First-principles data

With r2SCAN, we obtain for TaWN2 (space group P31m, trigonal) (remark: doubtful) an e-ph resistivity at room temperature (I ∥ ab) of 117.6 μΩ·cm, a phonon contribution to the c-axis resistivity at room temperature of 99.20 μΩ·cm, a total EPC strength λ of 1.434 and an electronic mean free path ℓ at room temperature of 1.210 nm. With HISS+SOC, we obtain for SrLa2O4 (space group C2/m, monoclinic) a calculated Eg^dir of 4.402 eV. With vdW-DF-cx, we obtain for B2 CoAl (strained +2.4% in shear between [110] and [001]) a DOS near EF (about ±0.2 eV) of 0.494 states/eV per atom, an average Fermi velocity of 3.053 10⁵ m/s, an E_strain of 3.066 meV atom⁻¹ and a shearing stress of 3.610 GPa. With PBEsol, we obtain for Ta5Ru3 (space group Cmmm, orthorhombic) a DOS near EF (about ±0.2 eV) of 0.630 states/eV per atom, a Voigt–Reuss–Hill shear modulus of 101.7 GPa, a Hill-averaged Young's modulus of 269.8 GPa, a Poisson's ratio (Voigt–Reuss–Hill average) of 0.327, a polycrystalline longitudinal sound velocity of 5.006 km s⁻¹ and a transverse wave speed cT in a polycrystalline solid of 2.538 km s⁻¹.